## tungstenite (WS2) [P63/mmc, No. 194], rhodium-for-tungsten substitution
DD-RSH-CAM results
shortest Rh–S bond length, q = -2: 2.28 Å
Rh dopant offset from the lattice site at q = -2: 0.61 Å